DFT results

ScInN₂ (No. 123), +1% [110] uniaxial strain by PBEsol → electron effective mass 0.11 m_e
LiScO2 (P41212) by rigid-ion Morse (force field) → V/N 13.5 Å³ per atom
InGaAlN₃ (No. 186) by PBEsol → lowest optical phonon frequency at Γ (imaginary shown as negative) 54.64 cm^-1
LuNbS₄ (No. 119) by MACE-MPA-0 (machine-learned potential) → lowest optical phonon frequency at Γ (imaginary shown as negative) -172.3 cm^-1
Ag₃CuCl₂Br₂ (No. 166), 1 GPa by PBE → unit-cell parameter a 3.904 Å, c-axis lattice parameter 39.20 Å, density 5.949 g/cm3, average nearest-neighbor distance 2.754 Å
MgCo₂O₃ (No. 44) by rigid-ion Morse (force field) (remark: not the ground state) → V/N 12.0 Å³ per atom
K₂AgBiSb₂ (No. 115) by RPBE → lowest optical phonon frequency at Γ (imaginary shown as negative) 40.43 cm^-1
SrAl₂HfO₆ (No. 155) by r²SCAN → E_form -3.34 eV/atom